With r²SCAN, we obtain for Ga at the Σ19 (116)[1-10] symmetric tilt grain boundary in bcc Mo (solute on the Mo site 1.6 Å away from the interface plane, boundary area of 0.61 nm² per solute atom) (remark: this method missed its lab check) a ΔE_seg (bulk Mo substitutional reference, negative = exothermic segregation) of -0.40 eV.